DFT results

| Crystal | Symmetry | Functional | Remark | E_form [eV per atom] |
|---|---|---|---|---|
| Fe₂CuAl₃ | P4/mmm | DFT-r2SCAN | doubtful | -0.19 |